PBE+U run on AgVTe3O12 (P2) finished: calculated band gap on the k-point mesh, which may exceed the true gap (0 if below 0.1 eV) = 0.00 eV
DFT-PBE run on ZrCrFe (Amm2) finished: calculated band gap on the k-point mesh, which may exceed the true gap (0 if below 0.1 eV) = 0.00 eV
DFT (r2SCAN) run on rhombohedral Fe3PO4F3 (R3) finished: calculated band gap on the k-point mesh, which may exceed the true gap (0 if below 0.1 eV) = 1.24 eV
DFT-PBE run on hexagonal Pr5Co19B6 (P6/mmm) (remark: 4f levels left out) finished: calculated band gap on the k-point mesh, which may exceed the true gap (0 if below 0.1 eV) = 0.00 eV
PBE+U run on monoclinic FeSnP2O8 (P2_1/m) finished: calculated band gap on the k-point mesh, which may exceed the true gap (0 if below 0.1 eV) = 1.64 eV
DFT (r2SCAN) run on monoclinic Fe2Ti2O7 (C2/m) finished: calculated band gap on the k-point mesh, which may exceed the true gap (0 if below 0.1 eV) = 1.74 eV
PBE+U run on trigonal Rb2Ni2Si2O7 (P-31m) finished: calculated band gap on the k-point mesh, which may exceed the true gap (0 if below 0.1 eV) = 4.27 eV
DFT (r2SCAN) run on NiZnCr3O8 (Cmc21) finished: calculated band gap on the k-point mesh, which may exceed the true gap (0 if below 0.1 eV) = 0.00 eV